Calculated properties

| Crystal | Symmetry | Method | Result |
|---|---|---|---|
| orthorhombic NaSr<sub>3</sub>Br<sub>7</sub> | Cmcm, No. 63 | r2SCAN+rVV10 | Br 4p electron count per atom (filled states) 5.8; Br 4p-band center vs. VBM (occupied states) -1.52 eV |
| orthorhombic LaMgGe<sub>2</sub> | Pnma, No. 62 | r²SCAN | Ge 4p electron count per atom (filled states) 3.1; occupied Ge 4p band center relative to the Fermi level -3.16 eV |
| GdYZn2As2O2 | P4mm | r²SCAN | Gd 5d electron count per atom (filled states) 1.4; Gd 5d-band center vs. VBM (occupied states) -4.48 eV; Gd 4f electron count per atom (filled states) 7.1; Gd 4f-band center vs. VBM (occupied states) -4.91 eV; Y 4d electron count per atom (filled states) 1.3; Y 4d-band center vs. VBM (occupied states) -4.51 eV |
| tetragonal Cu<sub>10</sub>ZnFe<sub>4</sub>Sn<sub>5</sub>S<sub>20</sub> | I-42m, No. 121 | r²SCAN | Cu 3d electron count per atom (filled states) 9.7; Cu 3d-band center vs. VBM (occupied states) -2.08 eV; Zn 3d electron count per atom (filled states) 10; Zn 3d-band center vs. VBM (occupied states) -7.55 eV; Fe 3d electron count per atom (filled states) 6.4; Fe 3d-band center vs. VBM (occupied states) -3.16 eV |
| orthorhombic BaIn<sub>2</sub>Si<sub>2</sub> | Cmcm, No. 63 | r²SCAN | Ba 5p electron count per atom (filled states) 6.0; occupied Ba 5p band center relative to the Fermi level -14.53 eV; In 5s electron count per atom (filled states) 1.1; occupied In 5s band center relative to the Fermi level -6.23 eV; In 5p electron count per atom (filled states) 2.2; occupied In 5p band center relative to the Fermi level -3.52 eV |
| K3Tl2InI6 | C2/m | r2SCAN+rVV10 | K 3p electron count per atom (filled states) 6.0; K 3p-band center vs. VBM (occupied states) -13.31 eV; Tl 6s electron count per atom (filled states) 2.0; Tl 6s-band center vs. VBM (occupied states) -4.19 eV; Tl 6p electron count per atom (filled states) 0.9; In 5s electron count per atom (filled states) 2.0 |
| La2Ni4Ge3As | P4mm | r²SCAN | Ge 4s electron count per atom (filled states) 1.4; occupied Ge 4s band center relative to the Fermi level -9.02 eV; Ge 4p electron count per atom (filled states) 3.0; occupied Ge 4p band center relative to the Fermi level -3.24 eV; As 4s electron count per atom (filled states) 1.5; occupied As 4s band center relative to the Fermi level -11.78 eV |
| hexagonal Zr<sub>4</sub>InSnN<sub>2</sub> | P-6m2, No. 187 | r²SCAN | Sn 5s electron count per atom (filled states) 1.4; occupied Sn 5s band center relative to the Fermi level -7.98 eV; Sn 5p electron count per atom (filled states) 2.8; occupied Sn 5p band center relative to the Fermi level -3.46 eV; N 2p electron count per atom (filled states) 4.0; occupied N 2p band center relative to the Fermi level -5.47 eV |
| W₂NbMnLi₄O₁₂ | P1 | r2SCAN+U | O 2p electron count per atom (filled states) 5.0; O 2p-band center vs. VBM (occupied states) -3.32 eV |
| monoclinic Y<sub>6</sub>ScIn<sub>2</sub> | C2/m, No. 12 | r²SCAN | Y 4d electron count per atom (filled states) 2.0; occupied Y 4d band center relative to the Fermi level -1.10 eV; Sc 3d electron count per atom (filled states) 1.7; occupied Sc 3d band center relative to the Fermi level -1.09 eV; In 5s electron count per atom (filled states) 1.2; occupied In 5s band center relative to the Fermi level -5.72 eV |
| tetragonal La<sub>2</sub>Ni<sub>3</sub>PdGe<sub>4</sub> | P-4m2, No. 115 | r²SCAN | La 5d electron count per atom (filled states) 2.3; occupied La 5d band center relative to the Fermi level -2.77 eV; La 4f electron count per atom (filled states) 0.2; occupied La 4f band center relative to the Fermi level -1.93 eV; Ni 3d electron count per atom (filled states) 8.9; occupied Ni 3d band center relative to the Fermi level -1.96 eV |
| tetragonal Ca<sub>2</sub>Cu<sub>4</sub>InGa<sub>3</sub> | P-4m2, No. 115 | r²SCAN | Cu 3d electron count per atom (filled states) 9.7; occupied Cu 3d band center relative to the Fermi level -3.27 eV; In 5s electron count per atom (filled states) 1.2; occupied In 5s band center relative to the Fermi level -5.74 eV; In 5p electron count per atom (filled states) 2.5; occupied In 5p band center relative to the Fermi level -2.97 eV |
| rhombohedral LiAgPb<sub>2</sub>F<sub>6</sub> | R-3, No. 148 | r²SCAN | F 2p electron count per atom (filled states) 5.7; F 2p-band center vs. VBM (occupied states) -3.34 eV |
| La3Ti2O7 | Fmmm | r2SCAN+U | O 2p electron count per atom (filled states) 4.9; occupied O 2p band center relative to the Fermi level -6.10 eV |
| monoclinic Sr<sub>4</sub>Cu<sub>2</sub>Au<sub>5</sub> | P2/m, No. 10 | r²SCAN | Cu 3d electron count per atom (filled states) 9.9; occupied Cu 3d band center relative to the Fermi level -2.74 eV; Au 5d electron count per atom (filled states) 9.8; occupied Au 5d band center relative to the Fermi level -4.66 eV |
| orthorhombic SrNiPu<sub>2</sub>N<sub>4</sub> | Cmcm, No. 63 | r²SCAN | N 2p electron count per atom (filled states) 3.9; occupied N 2p band center relative to the Fermi level -3.34 eV |